Simulation summary

formula & case & theory & remark & energy above the wurtzite phase [meV per formula unit] \\
\hline
layered hexagonal Al0.67Sc0.33N co-doped with 4.17 cat% Mg and 4.17 cat% Ti, held flat & cell and ions relaxed to zero stress, single Al28Sc16Ti2Mg2N48 SQS cell & DFT-LDA & not checked against measurements & 0.0 \\
cubic zinc-blende GaN with 4.17% of the cations substituted by Li and 4.17% by P & cell and ions relaxed to zero stress, single Ga44Li2P2N48 SQS cell & GGA-PBEsol & not checked against measurements & 34.6 \\
zinc blende AlN with B on 12.5% of the cation sites and La on 12.5% of the cation sites & stress-free, one quasi-random Al36B6La6N48 cell & r²SCAN & not checked against measurements & 42.5 \\
B1-phase GaN with Ca occupying 16.7% and Nb occupying 8.33% of cation sites & cell and ions relaxed to zero stress, single Ga36Ca8Nb4N48 SQS cell & DFT-LDA & the same calculation in r2SCAN+rVV10 missed its lab check & 438.7 \\
layered hexagonal AlN co-doped with 12.5 cat% B and 12.5 cat% Gd, held flat & cell and ions relaxed to zero stress, single Al36B6Gd6N48 SQS cell & r2SCAN+rVV10 & not checked against measurements & 292.8 \\
cubic zinc-blende GaN with 16.7% of the cations substituted by Zn and 16.7% by Sn & cell and ions relaxed to zero stress, single Ga32Zn8Sn8N48 SQS cell & GGA-PBEsol & not checked against measurements & -9.5 \\
zinc blende GaN with Li on 8.33% of the cation sites and Zr on 16.7% of the cation sites & stress-free, one quasi-random Ga36Zr8Li4N48 cell & DFT-LDA & not checked against measurements & 74.7 \\
zinc blende AlN with In on 16.7% of the cation sites and Gd on 16.7% of the cation sites & stress-free, one quasi-random Al32In8Gd8N48 cell & DFT-LDA & not checked against measurements & 39.2 \\
zinc blende GaN with Mg on 8.33% of the cation sites and Ta on 4.17% of the cation sites & stress-free, one quasi-random Ga42Mg4Ta2N48 cell & GGA-PBEsol & not checked against measurements & 49.8 \\
zinc blende Zn0.67Mg0.33O with uncompensated vacancies on 4.17% of the O sites & cell and ions relaxed to zero stress, single Zn32Mg16O46 SQS cell & r²SCAN & not checked against measurements & 29.4 \\
B1-phase AlN with Zn occupying 4.17% and Sn occupying 4.17% of cation sites & cell and ions relaxed to zero stress, single Al44Zn2Sn2N48 SQS cell & r²SCAN & the same calculation in r2SCAN+rVV10 missed its lab check & 403.2 \\
layered hexagonal AlN co-doped with 12.5 cat% In and 12.5 cat% Y, held flat & cell and ions relaxed to zero stress, single Al36In6Y6N48 SQS cell & r2SCAN+rVV10 & not checked against measurements & 254.7 \\
zinc blende Al0.67Sc0.33N with Hf on 8.33% of the cation sites and C on 8.33% of the anion sites & stress-free, one quasi-random Al28Sc16Hf4C4N44 cell & r²SCAN & not checked against measurements & 143.8 \\
zincblende GaN with 4.17% of the anion sites occupied by P & variable-cell relaxation to zero stress, Ga48P2N46 supercell & GGA-PBEsol & not checked against measurements & 11.8 \\
B1-phase Al0.67Sc0.33N with Zn occupying 4.17% and Si occupying 4.17% of cation sites & cell and ions relaxed to zero stress, single Al28Sc16Si2Zn2N48 SQS cell & HSE06 on r2SCAN+rVV10 geometries & the same calculation in r2SCAN+rVV10 missed its lab check & 150.9 \\
cubic zinc-blende AlN with 16.7% of the cations substituted by Be and 16.7% by Zr & cell and ions relaxed to zero stress, single Al32Be8Zr8N48 SQS cell & GGA-PBEsol & not checked against measurements; sensitive to the k-mesh or electronic state & 59.5 \\
layered hexagonal (held flat) GaN with Sr on 25% of the cation sites and Ti on 25% of the cation sites & stress-free, one quasi-random Ga24Sr12Ti12N48 cell & HSE06 on r2SCAN+rVV10 geometries & not checked against measurements & 281.0 \\
cubic zinc-blende GaN with 4.17% of the cations substituted by Mg and 4.17% by Sn & cell and ions relaxed to zero stress, single Ga44Mg2Sn2N48 SQS cell & r2SCAN+rVV10 & not checked against measurements & 23.3 \\
layered hexagonal (held flat) AlN with Li on 4.17% of the cation sites and Si on 8.33% of the cation sites & stress-free, one quasi-random Al42Si4Li2N48 cell & GGA-PBEsol & not checked against measurements & 190.3 \\
layered hexagonal GaN co-doped with 16.7 cat% Be and 16.7 cat% Ge, held flat & cell and ions relaxed to zero stress, single Ga32Be8Ge8N48 SQS cell & HSE06 on r2SCAN+rVV10 geometries & not checked against measurements & 466.7 \\
cubic zinc-blende AlN with 12.5% of the cations substituted by Sr and 12.5% by Si & cell and ions relaxed to zero stress, single Al36Sr6Si6N48 SQS cell & r²SCAN & not checked against measurements & 30.5 \\
layered hexagonal GaN co-doped with 12.5 cat% Be and 12.5 cat% Sn, held flat & cell and ions relaxed to zero stress, single Ga36Be6Sn6N48 SQS cell & DFT-LDA & not checked against measurements & 412.1 \\
layered hexagonal GaN co-doped with 4.17 cat% Be and 4.17 cat% Sn, held flat & cell and ions relaxed to zero stress, single Ga44Be2Sn2N48 SQS cell & r2SCAN+rVV10 & not checked against measurements & 465.3 \\
rock salt AlN with Ga on 12.5% of the cation sites and Gd on 12.5% of the cation sites & stress-free, one quasi-random Al36Ga6Gd6N48 cell & GGA-PBEsol & the same calculation in r2SCAN+rVV10 missed its lab check & 346.5 \\